DFT results

Calculations on P substituting for Ge next to Sb substituting for Si (P_Ge–Sb_Si) in zinc-blende SiGe (atomically ordered alloy, defect with charge q = 0) with r2SCAN yield a Bader charge of Si (mean over 3 atoms 2.6 Å from the defect's centre) of 0.70 e, a Bader charge of Ge (mean over 3 atoms 3.8 Å from the defect's centre) of -0.33 e, a Bader charge of Ge (mean over 2 atoms 3.9 Å from the defect's centre) of -0.33 e, a Bader charge of Ge (mean over 3 atoms 4.3 Å from the defect's centre) of -0.31 e, a Bader charge of Si (mean over 3 atoms 4.9 Å from the defect's centre) of 0.36 e and a Bader charge of Si (one atom 6.3 Å from the defect's centre) of 0.36 e.
Calculations on a Si antisite on the C site next to F in an interstitial position (Si_C–F_i) in 4H-silicon carbide (4H, q = +3, C site (4 × Si at 1.89 Å)) with r2SCAN yield a Bader charge of Si (one atom 0.9 Å from the defect's centre) of 0.39 e, a Bader charge of Si (one atom 2.3 Å from the defect's centre) of 2.74 e, a Bader charge of Si (mean over 2 atoms 2.4 Å from the defect's centre, the lower in value of 2 sorts there) of 2.52 e, a Bader charge of Si (one atom 2.4 Å from the defect's centre, the higher in value of 2 sorts there) of 2.80 e, a Bader charge of C (one atom 2.4 Å from the defect's centre) of -2.74 e and a Bader charge of C (mean over 2 atoms 2.8 Å from the defect's centre) of -2.73 e.
Calculations on a surface Si atom (bonded to 2 Si and 4 Ti, and to Si of the adsorbate; 0.2 Å below the adsorbate-free surface's top heavy atom) beside intact adsorbed SiH2(NHtBu)2 on bare C54-TiSi2(001) (coverage 0.64 per nm²) with r2SCAN on r2SCAN+rVV10 geometries (remark: the thin slab distorts; the surface is metastable, as it has a lower form; at best metastable, as a reacted form is lower) yield a Bader charge of Si (ground state) of -0.64 e and a Bader charge of Si (with the core hole, counting its charge) of -1.41 e.
Calculations on a Si atom (in C4H12N2Si; bonded to 2 N, and to N of the surface) of the adsorbed product of the step N-SiH(NMe2)2* + H → N-Si(NMe2)2* + H2 (earlier: SiH(NMe2)3 binds at N-H and loses NMe2 as HNMe2) on β-Si3N4(0001) surface with 6.0 NH2 and 6.0 NH groups per nm² (adsorption density 0.67 nm⁻²) with r2SCAN on r2SCAN+rVV10 geometries (remark: the product may have lower forms) yield a Bader charge of Si (ground state) of 2.29 e, a Bader charge of Si (with the core hole, counting its charge) of 2.20 e, a local spin moment of Si (ground state) of 0.24 μB, a local spin moment of Si (with the core hole) of 0.20 μB and an adsorbate's gain of Bader electrons with the core hole (which overstates the charge transfer) of 0.45.